{"compound": "a free-standing (011) film of 8 cation layers cut from polar orthorhombic (Pca21) Hf0.5Zr0.5O2", "system": "polar axis c, Hf and Zr in alternate planes, with 2 × (F⁻ added on the positive face and O replaced by F on the negative face) per 37 Å² cell", "method": "r2SCAN+rVV10", "remark": "not checked against measurements; includes the effect of the field from its faces' net charge; it may have no barrier to the lower form; only metastable", "excess stress per face along the cell's 5.25 Å edge (positive if tensile) [N/m]": -1.84, "excess stress per face perpendicular to the cell's 5.25 Å edge (positive if tensile) [N/m]": 3.52, "magnitude of the shear excess stress per face along the cell's 5.25 Å edge [N/m]": 0.12}